With PBEsol, we obtain for the band of the bend of SiH bonded to three Si (2 modes per cell) at the reacting site after the step Si-H* + HfCp(NMe2)3 → Si-Hf(C5H5)(NMe2)2* + HNMe2 on dimerized Si(100) slab (2×1 reconstruction, one terminal H per dimer atom) (1.2 nm² cell) (remark: not checked against measurements; the product may have lower forms) an infrared intensity (per cell, field normal to the surface) of 0.2 km/mol.

With r²SCAN+rVV10, we obtain for the band of the O-H stretch of OH bonded to Si (2 modes per cell) on dried non-crystalline SiO2 with strained, surface-exposed Si and an areal density of 1.4 free OH per nm² (1.5 nm² cell) (remark: not checked against measurements; one small patch, and a learned potential made the glass) an infrared intensity (per cell, field normal to the surface) of 5.1 km/mol.